Simulation summary

compound & symmetry & case & theory & result \\
\hline
cubic SnCuNi2 & No. 225 & - & r2SCAN & states at Fermi level with spin-orbit coupling 0.51 per eV per atom \\
Ag6Ga5 & C2/m & - & r2SCAN & plasma frequency 6.30 eV; rms Fermi velocity 9.33 ×10⁵ m/s; resistivity times mean free path 12.4 ×10⁻¹⁶ Ω m²; lowest plasma frequency 4.86 eV; highest plasma frequency 6.97 eV; resistivity times mean free path along best axis 10.4 ×10⁻¹⁶ Ω m² \\
tetragonal ULiF5 & No. 88 & - & r²SCAN+U & magnetisation 0.26 T \\
La13Zn2 & P-1 & - & r2SCAN & elastic constant (C11) 44.1 GPa; elastic constant (C12) 12.0 GPa; elastic constant (C13) 13.0 GPa; elastic constant (C22) 46.5 GPa; elastic constant (C23) 19.7 GPa; elastic constant (C33) 39.5 GPa \\
monoclinic Al5Ni2Hf4 & No. 10 & - & r2SCAN & states at Fermi level with spin-orbit coupling 0.41 per eV per atom; cohesive energy with spin-orbit coupling 5.12 eV/atom \\
NbCoZn2 & F-43m & - & r2SCAN & energy of formation -0.06 eV per atom \\
orthorhombic NbNaO3 & No. 33 & - & r2SCAN & hole mass (along a) 2.6 m_e; hole mass (along b) 3.0 m_e; hole mass (along c) 28 m_e \\
hexagonal Pt2NaSe3 & No. 186 & - & r²SCAN shifted to the HSE06 gap & refractive index at long wavelengths 3.23; electronic permittivity 10.5; refractive index at 589 nm 3.81; birefringence at long wavelengths 0.739; birefringence at 589 nm 1.648; onset of direct absorption at 1 per μm 1.80 eV \\
cubic Pt3Hf3As4 & No. 220 & - & r2SCAN & electrons per atom (filled shells, As 4p) 3.7; band centre from the valence band top (filled shells, As 4p) -3.47 eV \\
monoclinic BiSnMg4 & No. 15 & 119Sn Mössbauer spectrum & r2SCAN & isomer shift against CaSnO3 or SnO2 (Sn) 1.87 mm/s; quadrupole splitting (Sn) 0.34 mm/s; field gradient Vzz (Sn) -4.12 ×10²¹ V/m²; field gradient's asymmetry (Sn) 0.04 \\
CuGaSnSe4 & I-4 & - & r²SCAN+rVV10 & electron mass (in the ab plane) 0.14 m_e; electron mass (along c) 0.20 m_e \\
Ba2MnInSe5 & Cmc21 & - & r²SCAN+rVV10 & mean Bader basin volume (Ba) 26.5 Å³; mean Bader basin volume (Mn) 13.8 Å³; mean Bader basin volume (In) 17.8 Å³; mean Bader basin volume (Se) 34.1 Å³ \\
LiCaPaS4 & Imma & - & r²SCAN+SOC & valence spin splitting 0.00 meV; valence spin splitting coefficient α 0.00 eV Å; conduction spin splitting 0.00 meV; conduction spin splitting coefficient α 0.00 eV Å \\
rhombohedral Ir3ScGe7 & No. 167 & - & r2SCAN & electrons per atom (filled shells, Ge 4p) 2.7; band centre from the Fermi level (filled shells, Ge 4p) -5.10 eV \\
tetragonal Ga4Ru5V & No. 123 & - & r2SCAN & energy of formation -0.40 eV per atom \\
tetragonal GaInCa2 & No. 123 & - & r2SCAN & unscreened plasma energy of free electrons 5.94 eV; least unscreened plasma energy over polarisations 5.54 eV; lowest plasmon 11.21 eV; plasmonic quality −ε1/ε2 at 633 nm 1.0; sunlight absorbed by an opaque piece 31 %; daylight through a 10 nm film 41 % \\